We ran r²SCAN on ordered Hg0.75Zn0.25Te (I-42m) and found that its calculated gap between filled and empty levels is 0.016 eV.
When oxygen incorporated on the fluorine sublattice (O_F) (site 3 of 3) in VB2F8 (C2/m) (with 3.12% oxygen) is calculated with HSE12s, the calculated gap between filled and empty levels is 3.356 eV, the net spin moment of the cell is 11 μB and the largest spin moment on one atom is 2.482 μB.